1. hafnon (hafnium(IV) silicate): SCAN total magnetic moment per atom 0.0 μ_B/atom
2. Ti15VSi16 in Cm, #8: DFT (r2SCAN) total magnetic moment per atom 0.0 μ_B/atom
3. ThGa2 in I41/amd: DFT (PBEsol) total magnetic moment per atom 0.0 μ_B/atom
4. ThSc3Sb4 in Cmmm: r2SCAN+rVV10 total magnetic moment per atom 0.0 μ_B/atom